formula & system & method & remark & Arrhenius activation energy E$_{a}$,des for desorption of the intact molecule, T = 250 °C [eV] & log10(k$_{des}$/s⁻¹) for molecular desorption at 150 °C & log10(k$_{des}$/s⁻¹) for molecular desorption at 250 °C & log10(k$_{des}$/s⁻¹) for molecular desorption at 350 °C & log10(k$_{des}$/s⁻¹) for molecular desorption at 450 °C \\
\hline
methylated amorphous SiO2 (a model of SiOCH), with 2.8 Si-CH3 and 1.4 OH per nm² & dichlorodimethylsilane adsorbed, 1.45 nm² cell & transition-state theory on ωB97M-V//r²SCAN+rVV10 & not checked against measurements; one patch of a glass that a learned potential made; the slab may have a lower form & 0.53 & 10.1 & 11.3 & 12.1 & 12.6 \\